DFT results

tetragonal K2LiTaO4 (space group No. 82) by r²SCAN+SOC → valence spin splitting 10 meV, conduction spin splitting 0.00 meV
triclinic C10H9ClO2 (space group No. 2) by r²SCAN+SOC → valence spin splitting 0.00 meV, valence spin splitting coefficient α 0.00 eV Å, conduction spin splitting 0.00 meV, conduction spin splitting coefficient α 0.00 eV Å
orthorhombic SrGa2Te4 (space group No. 66) by r²SCAN+SOC → valence spin splitting 0.00 meV, valence spin splitting coefficient α 0.00 eV Å, conduction spin splitting 0.00 meV, conduction spin splitting coefficient α 0.00 eV Å
rhombohedral ZnPtF6 (space group No. 148) by r²SCAN+SOC → valence spin splitting 0.00 meV, valence spin splitting coefficient α 0.00 eV Å, conduction spin splitting 0.00 meV, conduction spin splitting coefficient α 0.00 eV Å
monoclinic CoSi3P3 (space group No. 4) by r²SCAN+SOC → valence spin splitting 16 meV, conduction spin splitting 9 meV
orthorhombic PaO2Br (space group No. 63) by r²SCAN+SOC → valence spin splitting 0.00 meV, valence spin splitting coefficient α 0.00 eV Å, conduction spin splitting 0.00 meV, conduction spin splitting coefficient α 0.00 eV Å
fergusonite lutetium tantalate (space group No. 15) by r²SCAN+SOC → valence spin splitting 0.00 meV, valence spin splitting coefficient α 0.00 eV Å, conduction spin splitting 0.00 meV, conduction spin splitting coefficient α 0.00 eV Å
monoclinic InNb3O9 (space group No. 4) by r²SCAN+SOC → valence spin splitting 1 meV, conduction spin splitting 0.00 meV, conduction spin splitting coefficient α 0.05 eV Å